DFT results

- SrCaHf2O6 (P4/mmm): rSCAN (remark: doubtful) hole effective mass (harmonic mean over directions) 1.266 m0
- TiSiC2 (P3m1), +2.4% biaxial (0001) strain at constant perpendicular cell length: LDA hole effective mass (harmonic mean over directions) 0.411 m0, strain energy 19.45 meV/atom, direction-averaged in-plane stress σip (positive for tension) 11.05 GPa